| Formula | Space group | System | Functional | Surface energy σ [J/m^2] |
|---|---|---|---|---|
| Zr4V3CrAs4 | Pm | (10-1) surface | PBEsol | 2.05 |
| Pd4Ni3Mg (113) | P4/mmm | - | PBEsol | 1.82 |